DFT results

[HSE] InAlAsSb (P21/m): density of states within about 0.2 eV of the Fermi level = 0.269 states/eV per atom
[GGA-PBEsol] AuBi4Pd2 (No. 166), P = 2 GPa: density of states within about 0.2 eV of the Fermi level = 0.383 states/eV per atom
[LDA] AuScTe2 (No. 166): density of states within about 0.2 eV of the Fermi level = 0.200 states/eV per atom, mean Fermi velocity = 3.904 10⁵ m/s
[r2SCAN+rVV10] Ba4Pt (No. 221), ε_biax = +0.75% in the (001) plane: density of states within about 0.2 eV of the Fermi level = 0.741 states/eV per atom, energy relative to the unstrained cell = 0.684 meV/atom, mean in-plane stress, positive in tension = 0.279 GPa
[HSE] Mo3Nb4Ni2 (No. 164), uniaxially strained by -0.75% along [1-100]: density of states within about 0.2 eV of the Fermi level = 0.642 states/eV per atom, energy relative to the unstrained cell = 0.499 meV/atom, uniaxial stress, positive in tension = -1.460 GPa
[TPSS] NiAg2CuAl4 (P3m1): density of states within about 0.2 eV of the Fermi level = 0.202 states/eV per atom
[optPBE-vdW] InScSe2 (No. 123): density of states within about 0.2 eV of the Fermi level = 0.713 states/eV per atom, mean Fermi velocity = 4.264 10⁵ m/s
[LAK] F6SrV (No. 225): density of states within about 0.2 eV of the Fermi level = 0.994 states/eV per atom, spin polarisation near the Fermi level = 100 %, largest spin moment on one atom = 0.998 μB
[GAM] Gd3In3Pt2 (No. 189): density of states within about 0.2 eV of the Fermi level = 0.817 states/eV per atom, spin polarisation near the Fermi level = -28.70 %, largest spin moment on one atom = 6.707 μB
[r²SCAN] MnNi7 (No. 225): density of states within about 0.2 eV of the Fermi level = 0.899 states/eV per atom, spin polarisation near the Fermi level = -69.55 %, largest spin moment on one atom = 3.586 μB
[GGA-PBEsol] La2HfRh4Pb3 (P-4m2): density of states within about 0.2 eV of the Fermi level = 0.653 states/eV per atom
[HSE] AlPt2Sc2 (No. 71), keeping the Sc2Co2Al lattice: density of states within about 0.2 eV of the Fermi level = 0.489 states/eV per atom
[vdW-DF2] Hf3Sb4 (No. 139): density of states within about 0.2 eV of the Fermi level = 0.505 states/eV per atom
[r²SCAN] Co2MnNi4Pt (No. 123): density of states within about 0.2 eV of the Fermi level = 0.702 states/eV per atom, spin polarisation near the Fermi level = -52.95 %, shear modulus (Hill average) = 73.54 GPa, Young's modulus (Hill average) = 196.3 GPa, elastic constant C11 = 237.7 GPa, elastic constant C12 = 208.8 GPa
[optB86b-vdW+SOC] L12 Ni3Pt, sheared by +3.6% between the [110] and [001] axes: density of states within about 0.2 eV of the Fermi level = 1.718 states/eV per atom, largest spin moment on one atom = 0.613 μB, largest orbital moment on one atom, in size = 0.095 μB
[GGA-PBEsol] Al3La2Pd4Si (No. 115) (remark: doubtful): density of states within about 0.2 eV of the Fermi level = 0.653 states/eV per atom